compound, case, functional, remark, result
beta-gallium(III) oxide, "gallium-site palladium (PdGa), octahedral Ga site, charge +1, no free-carrier scattering, averaged over directions", PBEsol (partly with r2SCAN force constants) + T-matrix and Boltzmann transport, the same calculation in r2SCAN missed its lab check on dopants that give free carriers; the defect's scattering is probably a little low, phononic thermal conductivity at 300 K with 1 × 10¹⁷ defects per cubic centimeter 17.0 W m-1 K-1; κL at 300 K with 1 × 10¹⁸ defects/cm³ 17.0 W m-1 K-1; lattice thermal conductivity at 300 K for a defect concentration of 1 × 10¹⁹ cm⁻³ 16.9 W m-1 K-1; phononic thermal conductivity at 300 K with 1 × 10²⁰ defects per cubic centimeter 16.0 W m-1 K-1; phononic thermal conductivity at 300 K with 1 × 10²¹ defects per cubic centimetre 11.7 W m-1 K-1
an O vacancy with added F near the interface of Al2O3 on As-terminated In0.5Ga0.5As(001), "1.8 Å into the amorphous Al2O3 from interface 1, the upper As-terminated (001) face of In0.5Ga0.5As against Al2O3", r2SCAN, one site in one model; shallow levels aren't counted, stable charge state across the In0.5Ga0.5As band gap 1 e
β-Si3N4(0001) with 6.0 NH2 and 6.0 NH per nm², "etch step (*N)2(*NH)SiCl + HF(g) + H2O(g) → (*N)2SiClF···*NH2 + H2O(g) (HF adding across the Si-N back bond (to *NH), with H2O as the proton's relay), 1.50 nm² cell", HSE06-D3(BJ)//r2SCAN+rVV10 with a ωB97M-V cluster correction, r2SCAN+rVV10 missed its lab check on barriers, ΔE‡ relative to the adsorbed reactants 1.85 eV; ΔE‡ measured from the separated reactants 0.51 eV; ΔE‡_rev (from an intermediate) 1.06 eV
reaction Pt(CH3)2(CO)2* → Pt(CH3)(CO)2* + CH3* on Si-terminated PtSi(011) (axes b < a < c) precovered with 5.7 Cl per nm², 1.58 nm² cell, r2SCAN+rVV10//rev-vdW-DF2, the same calculation in rev-vdW-DF2 missed its lab check on clean surfaces' barriers, transition-state energy referenced to the vapour-phase reactant 1.40 eV